crystal & symmetry & case & theory & remark & ΔEf [eV] \\
\hline
TiPtNi3Al5 & P1 & V_Ni[0] (next to 8 Al, 2 Ni and 2 Pt), 30-atom supercell, elemental reference states & PBEsol & - & 1.17 \\
Mg12RhIn3 & P4/mmm & V_Mg[0] (site 4 of 5), 32-atom supercell, elemental reference states & vdW-DF-cx & doubtful: it includes the strain energy of another functional's geometry & 0.90 \\
In3Al5P6Sb2 & Cm & neutral Sb-on-In antisite (site 3 of 3), 48-atom cell, from the pure elements & WC & doubtful: it includes the strain energy of another functional's geometry & 2.06 \\
Ta2VO6 & P-31m & H_i[0], 27-atom supercell, elemental reference states & BLYP & doubtful: it includes the strain energy of another functional's geometry & 0.88 \\
Ra2VNbO6 & Fm-3m & neutral Ra vacancy, 30-atom cell, from the pure elements & r2SCAN & not the ground state & 5.44 \\
Sn2O3 & C2/m & V_Sn[0] (3-fold site), oxygen-rich, 30 atoms/cell & r2SCAN+D3(BJ) & - & -0.19 \\
Ta3Nb2Au & P4/mmm & V_Ta[0] (next to 4 Au, 4 Nb and 6 Ta), 24-atom supercell, elemental reference states & SevenNet-0 (machine-learned potential) & - & 1.56 \\
AuCu7Sn8 & P2/m & neutral Cu vacancy (site 2 of 5), 32-atom cell, from the pure elements & rev-vdW-DF2 & doubtful: it includes the strain energy of another functional's geometry & -0.07 \\
RhCu2In & I-4m2 & neutral Cu vacancy (site 2 of 2), 32-atom cell, from the pure elements & PBEsol & - & 0.88 \\
La3Cu & Imm2 & La_Cu[0], lanthanum-rich, 36 atoms/cell & PBEsol & - & 0.59 \\
TiMo2Al8 & Cm & V_Al[0] (site 3 of 8), 33-atom supercell, elemental reference states & HSE06 & doubtful: it includes the strain energy of another functional's geometry & 1.99 \\
Pb8S4Se3Te & P-1 & V_S[0] (site 2 of 2), 32-atom supercell, elemental reference states & PET-OMat-S (machine-learned potential) & - & 2.05 \\
Ge15Si & Fmm2 & V_Ge[0] (site 3 of 5), germanium-rich, 32 atoms/cell & PBEsol & doubtful & 2.41 \\
CsSrBr3 & R-3 & Xe_i[0], 30-atom supercell, elemental reference states & MACE-MPA-0 (machine-learned potential) & - & 0.10 \\
FePtNi2 & P4/mmm & V_Pt[0], 32-atom supercell, elemental reference states & PBEsol & - & 2.44 \\
Ca5MgZn2 & Fmmm & Zn_i[0], 32-atom supercell, elemental reference states & SG4 & doubtful: it includes the strain energy of another functional's geometry & 0.21 \\
Pd5SnGe & P4/mmm & Sn_Pd[0] (12-fold site), 28-atom supercell, elemental reference states & PBEsol & - & 1.51 \\
BaIrPdIn2 & P4/nmm & Ir_i[0], 30-atom supercell, elemental reference states & HSE06 & doubtful: it includes the strain energy of another functional's geometry & 0.98 \\
PdCuAl2 & P4/mmm & V_Pd[0], 32-atom supercell, elemental reference states & r2SCAN & - & 1.83 \\
W2Mo3S4Se6 & Cm & S_Se[0] (site 6 of 6), 30-atom supercell, elemental reference states & r2SCAN+D3(BJ) & - & -0.51 \\
Zr4BN3 & Pm-3m & neutral N vacancy, 32-atom cell, from the pure elements & PBEsol & doubtful & 3.61 \\
Al4PAsSb2 & I-4 & V_As[0], 40-atom supercell, elemental reference states & LDA & doubtful: it includes the strain energy of another functional's geometry & 3.97 \\
CoNiGe4 & Fmmm & Ge_i[0], 24-atom supercell, elemental reference states & PBEsol & - & 3.19 \\
Sc3Ni7B2 & C2/m & N_i[0], 36-atom supercell, elemental reference states & PET-OMat-S (machine-learned potential) & - & -0.07 \\
Ni3ZnSi2 & P6/mmm & V_Si[0], 36-atom supercell, elemental reference states & r2SCAN & - & 2.77 \\
Cs4HCl2Br & P2/m & V_Cs[0] (next to 2 Br, 3 Cl and 1 H), 32-atom supercell, elemental reference states & PET-OMat-S (machine-learned potential) & - & 2.26 \\
Ta2CN & P-3m1 & V_Ta[0] (next to 3 C and 3 N), 32-atom supercell, elemental reference states & r2SCAN & - & 2.91 \\
ZrFe6P4 & P-6m2 & V_Fe[0] (12-fold site), 33-atom supercell, elemental reference states & r2SCAN-L & doubtful: it includes the strain energy of another functional's geometry & 0.84 \\
Ti3Cu2O & P4_132 & V_Ti[0], 24-atom supercell, elemental reference states & PBEsol & - & 1.94 \\
TiNiGe & P4/nmm & neutral Ti-on-Ni antisite, 24-atom cell, from the pure elements & r2SCAN & - & 0.76 \\
BaRhPtIn2 & P4/nmm & V_Ba[0], 30-atom supercell, elemental reference states & PBEsol & - & 3.67 \\
Hf3Zr2Se6Te4 & P3m1 & neutral Se vacancy (site 1 of 6), 45-atom cell, from the pure elements & r2SCAN+D3(BJ)+SOC & doubtful: it includes the strain energy of another functional's geometry & 4.13 \\